According to HSE06, TiHf$_2$Ga (P4/mmm) (remark: doubtful) has an average band velocity magnitude at E$_F$ of 3.932 10⁵ m/s.
According to HSE06, LiRuF$_6$ (P312) (remark: without LO-TO splitting) has a maximum zone-center phonon frequency (no LO-TO splitting) of 675 cm^-1.
According to r²SCAN, InGa$_2$Ge (Pmmm) has a D$_{calc}$ of 6.537 g/cm3, a mean nearest-neighbour (NN) spacing of 2.852 Å, a lattice constant a of 2.950 Å, a unit-cell edge length b of 3.597 Å, a c of 7.826 Å and an avg. NN distance at the Ge site (12 neighbors) of 2.978 Å.
According to r²SCAN, YIrPO (P4/nmm) has a D$_{calc}$ of 8.730 g/cm3, a mean nearest-neighbour (NN) spacing of 2.300 Å, a lattice constant a of 3.934 Å, a c of 8.067 Å and an avg. NN distance at the Ir site (4 neighbors) of 2.357 Å.
According to vdW-DF2, Hf$_2$V$_3$Ni (R-3m) has a D(E) averaged from about 0.2 eV below to about 0.2 eV above E$_F$ of 1.062 states/eV per atom.
According to GGA-PBEsol, Zr2VC3 (P4/mmm) has a ΔE$_f$ of -0.63 eV/atom.
At the r2SCAN+D3(BJ) level, Ta$_2$TiSi$_3$C$_6$ (P3m1) shows a D(E) averaged from about 0.4 eV below to about 0.4 eV above E$_F$ of 0.289 states/eV per atom.
At the PBEsol+DMFT level, Ti$_4$WC$_4$ (I4/m) shows a largest long-lived d-shell local moment in the paramagnetic state of 0.059 μ_B, a largest equal-time local magnetic moment of any d shell of 1.516 μ_B and a quasiparticle mass enhancement 1/Z of 1.057.